scandium niobium boride ScNb3B8 (space group P6/mmm, #191), (0001) surface plane; r2SCAN; surface formation energy 3.43 J m-2
potassium silver molybdenum sulfide K8Ag2MoS8 (space group C2, #5), (11-2) surface plane; r2SCAN; surface formation energy 0.20 J m-2
indium tin antimonide InSn3Sb (space group Imma, #74), (001) surface plane; r2SCAN+rVV10; surface formation energy 0.61 J m-2
magnesium aluminum selenide MgAl2Se4 (space group Pnma, #62), (011) surface plane; r2SCAN+rVV10; surface formation energy 0.65 J m-2
intermetallic CsAgSn2 (110) surface (space group Fd-3m, #227); r2SCAN; surface formation energy 0.36 J m-2
molybdenum iron silicide Mo2Fe3Si (space group P4332, #212), (110) surface plane; r2SCAN; surface formation energy 2.67 J m-2
SrMn2Co2Al2Si2 (001) surface (space group P4mm, #99); r2SCAN; surface formation energy 1.15 J m-2
intermetallic Ac5Rh2 (312) surface (space group C2/c, #15); r2SCAN (remark: perhaps lowered by a distortion); surface formation energy 0.69 J m-2
intermetallic Nb4V3Mn11 (10-12) surface (space group P-3m1, #164); r2SCAN; surface formation energy 2.29 J m-2
Cs2Cu2TiTe4 (space group C222), (021) surface; r2SCAN; surface formation energy 0.34 J m-2
intermetallic NbVMn4 (211) surface (space group F-43m, #216), spin-restricted; PBEsol; surface formation energy 3.46 J m-2
zirconium osmium aluminum silicide Zr3Os3AlSi2 (space group P-62m, #189), (11-20) surface plane; r2SCAN; surface formation energy 2.58 J m-2